Calculated properties

Q: What does PBEsol give for ThRh2 in P63/mmc (at 3 GPa) (remark: without LO-TO splitting)?
A: The ω_max(Γ) is 162 cm^-1.

Q: What does PBEsol give for MgNi2O3 in P-3m1 (remark: without LO-TO splitting)?
A: The ω_max(Γ) is 531 cm^-1.

Task: estimate the PBEsol result for ZnHgSeTe in R3m (-1% isotropic strain within the (10-10) plane) (remark: without LO-TO splitting).
Answer: ω_max(Γ) 180 cm^-1

Q: What does PBEsol give for ScAgO2 in P63/mmc (remark: without LO-TO splitting)?
A: The ω_max(Γ) is 671 cm^-1.